DFT (LDA) run on TiMo3S4Se4 (space group Pmm2), +1% biaxial strain in the (010) plane (remark: doubtful: the average over energy may be far from the value at the Fermi level itself, and can even change the other way) finished: electronic DOS in a window of about ±0.4 eV centered on the Fermi energy = 0.342 states/eV per atom